With r2SCAN+U, we obtain for La5V2O12 in C2 (remark: the magnetic order is undecided) a magnetization M of 0.05 μB per atom. With DFT-HSE06, we obtain for Na8CeZr3O12 in C2 a formation energy of -2.61 eV/atom. With DFT-r2SCAN, we obtain for TaNiB in P-62m a modulus of rigidity (G) of 148 GPa and a Young's modulus E of 379 GPa. Calculations on Ca(BrO3)2 in P-3 with r2SCAN+rVV10 yield a theoretical density of 3.53 g/cm^3, a ΔE vs. competing phases of 88 meV per atom and an E_coh of 3.20 eV/atom.